Computed values

r2SCAN predicts that Mn substituting for Ni in NbNi2Zn3 [P4/mmm] (1-in-8 replacement) (remark: doubtful) has a net spin magnetic moment per cell of 4.032 Bohr magnetons.
r2SCAN+D3(BJ)-ATM predicts that Sb substituting for Se (site 1 of 2) in Sn3S4Se2 [P3m1] (with 12.5% antimony) (remark: doubtful: the moment doesn't fit the electron count, so bands are partly filled on this k-mesh) has a net spin magnetic moment per cell of 0.778 Bohr magnetons and a maximum local spin moment of 0.223 Bohr magnetons.
LDA gives a neutral La vacancy in LaYCN2O2 [P3m1] (28 atoms per supercell) a net spin magnetic moment per cell of 2.987 Bohr magnetons and a maximum local spin moment of 0.604 Bohr magnetons.
PBEsol gives O substituting for F (site 2 of 5) in BaAgF5 [P-1] (1-in-20 replacement) a net spin magnetic moment per cell of 1 Bohr magnetons and a maximum local spin moment of 0.788 Bohr magnetons.
mBJ predicts that Sc substituting for Ti in TiAuAl [F-43m] (1-in-8 replacement) has a net spin magnetic moment per cell of 1 Bohr magnetons and a maximum local spin moment of 0.096 Bohr magnetons.
HSE06 gives Ag substituting for Ti in ecandrewsite (ZnTiO3) (1-in-8 replacement) a net spin magnetic moment per cell of 1 Bohr magnetons.
SCAN+rVV10 gives a neutral As vacancy (site 1 of 4) in Ga7AlP4As4 [R3m] (48 atoms per supercell) (remark: doubtful: the moment doesn't fit the electron count, so bands are partly filled on this k-mesh) a net spin magnetic moment per cell of 0.878 Bohr magnetons and a maximum local spin moment of 0.112 Bohr magnetons.
r2SCAN gives S substituting for Cl in Rb2KRhCl6 [P-3m1] (1-in-18 replacement) a net spin magnetic moment per cell of 1 Bohr magnetons and a maximum local spin moment of 0.465 Bohr magnetons.